When a free-standing HfO₂ slab (parent phase: tetragonal P42/nmc, orientation: (101), cation layers: 6) (Miller indices on a 3.6 × 3.6 × 5.2 Å lattice, 2 H₂O on both surfaces, 2 Y dopant(s) on Hf sites + 1 O vacancy per 45 Å², dopants in the central layers of the film) is calculated with LDA on r2SCAN+rVV10 geometries (remark: not checked against measurements; the doped film is only metastable; sensitive to the arrangement of H; its sign can depend on which middle layer the dopants took), the change on doping in the vacuum-level step (face with the higher vacuum level before doping minus face with the lower vacuum level before doping) is 0.77 eV.
We ran ωB97X-D3(BJ) on the product complex of the gas-phase protolysis Pt(MeCp)(CH3)3 + HBr → Pt(CH3)3Br + MeCpH (singlet; MeCpH: 1-methylcyclopentadiene) and found that its H-C distance (bond that the reaction forms) is 1.10 Å and its H-C Mayer bond order (bond that the reaction forms) is 0.91.
When the recoil ejection of H from the surface of (0001) surface of β-Si₃N₄ bearing 6.0 OH and 6.0 NH per nm² (T = 0 K, cell area A = 1.50 nm², outward recoil ⊥ surface, H bound to 1 surface N, height −0.69 Å relative to the topmost atom) is calculated with RPBE on r2SCAN geometries (remark: not checked against measurements), the frozen-atom removal energy (to take neutral H far away with every atom frozen) is 4.59 eV.
When an In atom (bonded to 5 O; 3.36 Å from the defect) at interstitial H (charge -1; as a hydroxyl; nearest metals Zn at 2.5 Å, In at 2.7 Å, In at 2.8 Å, In at 3.0 Å and Zn at 3.1 Å) in amorphous indium gallium zinc oxide with an atomic ratio of In:Ga:Zn = 2:1:2 is calculated with r²SCAN (remark: such values missed their lab check, which had only other elements; a learned potential made the glass; metals trap two of the electrons, and in HSE06 such forms are almost never as stable as charge +1; includes a lasting rearrangement of the glass), the quadrupole coupling C_Q of ¹¹⁵In is -67 MHz and the field-gradient asymmetry η is 0.69.